BaPdZnAl (R3m), (11-20) surface plane, t_film = 8.7 Å by DFT-r2SCAN → surface energy 0.84 J/m²
LaSeS (Cm) by DFT-PBEsol (remark: doubtful) → hole mass (harmonic mean over directions) 0.568 m_e
CsRbRuCl4Br2 (I-4m2) by MACE-MPA-0 (machine-learned potential) → energy of formation -1.31 eV per atom
Y3RhPd2InSn2 (Cm), neutral Pd self-interstitial, supercell size: 27 atoms, reference: pure elements by r²SCAN+rVV10 → defect formation energy 1.48 eV
LiAlO2 (I41/amd), Zn substituting for Al, 1 in 10 by BEEF-vdW → net spin moment of the cell 0.999 μB, largest spin moment on one atom 0.173 μB
Pt5Ni (Cmmm), (010) surface, 17.4 Å film by DFT-PBEsol → density of states within about 0.2 eV of the Fermi level 1.629 states/eV per atom, spin polarisation near the Fermi level -29.29 %, largest spin moment on one atom 0.778 μB
La2SeF2Cl2 (R-3m) by HSE06+D3 → calculated band gap 3.73 eV
Au2Cu3Zn3 (Pmmm), neutral Zn-on-Au antisite, 32-atom cell by N12 → density of states within about 0.4 eV of the Fermi level 0.265 states/eV per atom
La2FeAlO6 (I4/m), (100) surface, 5.4 Å film by DFT-r2SCAN (remark: not the ground state) → net moment 0.50 μB per atom
Y2CoS2Te2O14 (P-1), La atom occupying an Y lattice site, 1 in every 4 substituted by r²SCAN+rVV10 (remark: doubtful: it includes the strain energy of another functional's geometry) → substitution energy 0.22 eV
PdPtNi3 (Pm) by HISS → calculated band gap 0.00 eV
InLaGa (P-62m) by PET-OMAD-S (machine-learned potential) → bulk modulus 61 GPa
Pt3Ga (I4/mcm), (101) surface plane, t_film = 9.0 Å by DFT-PBEsol → work function 5.24 eV
Pt9Pd2Sb (P4/mmm) by rev-vdW-DF2 → density of states within about 0.4 eV of the Fermi level 1.208 states/eV per atom
CsCaSbBr6 (P312), (11-20) surface, 14.7 Å film by optB88-vdW → ionization potential 6.73 eV
Sr4IrPt3Si4 (I-42m) by PET-MAD-S 1.6 (machine-learned potential) → elastic Debye temperature 167.3 K